First-principles data

DFT-r2SCAN gives the As_Po defect in ThOPo in P4/nmm, No. 129 (site fraction 1/8) (remark: doubtful: it includes the strain energy of another functional's geometry) a substitution energy of 1.55 eV.
DFT (LDA) gives the Va_Ru^0 defect in RuAgO3 in Pmmm, No. 47 (30-site supercell) a density of states within about 0.4 eV of the Fermi level of 0.516 states/eV per atom.
DFT-HSE06 predicts that BaPdSbO6 in P312 (remark: doubtful: it includes the strain energy of another functional's geometry) has an energy of formation of -1.23 eV per atom.
rev-vdW-DF2 gives BaSrPt2Al3 in Cm, No. 8 a calculated band gap of 0.00 eV.
HISS gives the (100) face of CdZn2S3 in Imm2, No. 44 (5.8 Å thin film) a calculated band gap of 3.69 eV.
r2SCAN+rVV10 predicts that a sheet of Cr2Se2ClI in Pmm2 (2 layers) has a net moment of 1.00 μB per atom.
DFT-PBEsol gives Sc12FeRu17Sn6 in P-31m, No. 162 a density of states within about 0.4 eV of the Fermi level of 0.762 states/eV per atom, a spin polarisation near the Fermi level of -10.82 % and a largest spin moment on one atom of 2.053 μB.
HSE12s+SOC gives the (110) face of full-Heusler TiNi2Sn (4.3 Å thin film) (remark: doubtful: it includes the strain energy of another functional's geometry) a surface energy of 1.76 J/m².
SevenNet-l3i5 (machine-learned potential) gives the (10-10) surface of NbCrSi in P-62m (22.8 Å film) a surface energy of 2.36 J/m².
rSCAN predicts that Au substituting for Pd in PtPd2In in P4/mmm (25% Au) has a density of states within about 0.4 eV of the Fermi level of 0.524 states/eV per atom.
BEEF-vdW gives Ti4InN in P21/m a density of states within about 0.4 eV of the Fermi level of 0.916 states/eV per atom.
HISS gives a two-dimensional structure of GaS2 in P-1, No. 2 (1L nanosheet) a calculated smallest direct gap of 2.767 eV and a hole mass (harmonic mean over directions) of 2.119 m_e.